R-3m Sr3P2O8(0001) on Fd-3m Si(100) by r2SCAN+rVV10 with HSE06 band edges => valence-band offset (Sr3P2O8 minus Si) -3.23 eV, conduction-band offset (Sr3P2O8 minus Si) 3.19 eV
H-terminated diamond(001)–YB2 interface by r2SCAN => interfacial energy 1.94 J/m²
RbErS2(0001) [R-3m] covered by Co2MnGe(111) [Fm-3m] by r2SCAN+rVV10 (remark: this method failed a lab check: work of separation) => work of interfacial separation 0.46 J/m²
P63mc CdS(0001)A on R3m MoS2(0001) by r2SCAN+rVV10 => work of interfacial separation 0.35 J/m², minimum interfacial distance 3.14 angstrom, dipole potential step across the interface 0.32 eV
ZnO(000-1)–HfRh3 interface by r2SCAN with HSE06 band edges (remark: this method failed its lab check) => n-type Schottky barrier height -0.47 eV, p-type Schottky barrier height 2.97 eV
B-type pentoxide-structured Ta2O5(100) with a Sn(100) overlayer by r2SCAN+rVV10 => interfacial separation 2.57 angstrom
ScNbO4(010) [P2/c] covered by Sc2O3(100) [Ia-3] by r2SCAN+rVV10 => work of interfacial separation 1.49 J/m², minimum interfacial distance 2.01 angstrom, dipole potential step across the interface 0.20 eV
a-Sc0.8Ti0.2O1.6 on a MoTe2 monolayer substrate by dielectric-dependent PBE0 (remark: a learned potential made the glass; this method failed its lab check) => calculated band-gap energy of the gate insulator 5.536 eV
a-Al2O3 with a largely disordered Pb3Mg metal gate, with 2 O/nm² at the interface by r2SCAN (remark: a learned potential made the glass; this method failed its lab check) => effective work function 4.150 eV
fluorite-structured CdF2(111) with a Cr(110) overlayer by r2SCAN+rVV10 => interfacial separation 1.44 angstrom
Zr2Ni on AlN(000-1) by r2SCAN with HSE06 band edges (remark: this method failed its lab check) => n-type Schottky barrier height 1.52 eV, p-type Schottky barrier height 4.09 eV
substitutional Bi on Ge or Si sites at the Si0.5Ge0.5/Ge(001) interface, 1.55×10¹⁴ per cm² by r2SCAN (remark: the alloy is an ordered stand-in) => E(impurity at interface) − E(impurity in bulk Ge) -0.08 eV, E_seg (relative to bulk Si0.5Ge0.5) 0.03 eV, partition energy in Si0.5Ge0.5 relative to Ge -0.12 eV
Si(111)–TiB2 interface by r2SCAN => interfacial energy 2.06 J/m²
Bi_(Ge,Si) at the NiSi0.5Ge0.5(010)/Si0.5Ge0.5(001) interface, 1.62×10¹⁴ per cm² by r2SCAN (remark: an idealized interface; this method failed its lab check) => energy at the Si site in bulk Si0.5Ge0.5 relative to the main interface site 0.99 eV, energy at the Ge site in bulk Si0.5Ge0.5 relative to the main interface site 0.96 eV, energy at the Si site in the seventh atomic layer of Si0.5Ge0.5 relative to the main interface site 0.85 eV, site energy for Ge-site substitution in the third atomic plane of Si0.5Ge0.5 (referenced to the main interfacial site) 0.40 eV, energy at the Si site in the second atomic layer of Si0.5Ge0.5 relative to the main interface site 0.22 eV, energy at the Ge site in the second atomic layer of Si0.5Ge0.5 relative to the main interface site 0.20 eV
Ca2Ge(001) [Pnma] covered by V2B3(111) [Cmcm] by r2SCAN+rVV10 => minimum interfacial distance 2.21 angstrom, dipole potential step across the interface 2.00 eV
WSe2 monolayer/TiC(100) by r2SCAN+rVV10 => unrelaxed interfacial cleavage energy 0.426 J/m², interfacial spacing 3.272 angstrom, work function Φ of the contact 4.630 eV, shift of the vacuum level caused by the 2D overlayer -0.153 eV
InP(110) [F-43m] covered by La2O3(110) [Ia-3] by r2SCAN+rVV10 => work of interfacial separation 1.30 J/m², minimum interfacial distance 2.12 angstrom, dipole potential step across the interface -2.67 eV
HfS2(0001) [P-3m1] with an AlP(110) [F-43m] overlayer by r2SCAN+rVV10 with HSE06 band edges => valence-band offset (AlP minus HfS2) 0.51 eV, conduction-band offset (AlP minus HfS2) 0.93 eV
AlInAs2(100) [P-4m2] [zincblende (110)] with an AlAs(110) [F-43m] overlayer, lattice match 3 by r2SCAN+rVV10 with dielectric-dependent hybrid r2SCAN band edges (remark: this method missed its lab check) => valence-band offset (AlAs minus AlInAs2) -0.49 eV, conduction-band offset (AlAs minus AlInAs2) 0.15 eV
MgB4(100) [Pnma] covered by KGa3(110) [I-4m2] by r2SCAN+rVV10 => work of interfacial separation 1.17 J/m², minimum interfacial distance 2.22 angstrom
GaSe monolayer/Td-WTe2 by r2SCAN+rVV10 with HSE06 band edges (remark: this method failed a lab check: a barrier's change between two contacts, against spectra) => n-type Schottky barrier height 1.11 eV, p-type Schottky barrier height 1.878 eV
InGaAs2(001)–Sb interface by r2SCAN => interfacial energy 0.46 J/m²
CuInSe2(110) [I-42d] with an InGaAs2(100) [P-4m2] [zincblende (110)] overlayer by r2SCAN+rVV10 with HSE06 band edges (remark: not checked against measurements) => valence-band offset (InGaAs2 minus CuInSe2) 0.35 eV, conduction-band offset (InGaAs2 minus CuInSe2) 0.16 eV
H as an interstitial at the interface of SiO2 on 4H-SiC(0001), 1.74×10¹⁴ per cm² by HSE06 (remark: energies inside the oxide are probably several eV too high; an idealized interface; this method failed its lab check) => interstitial impurity energy in bulk 4H-SiC relative to the main interface site 1.00 eV, relative energy of the interface interstitial (main interface site as zero) 0.00 eV, energy of the interstitial configuration in the interior of the SiO2 layer, measured from the primary interface site 0.28 eV